Simulation summary

| Crystal | Symmetry | Case | Method | Remark | E_surf [J/m^2] |
|---|---|---|---|---|---|
| tetragonal silver zinc phosphate | I-4, tetragonal | (100) facet, 7.7 Å slab | PBEsol+U | doubtful: it includes the strain energy of another functional's geometry | 0.6 |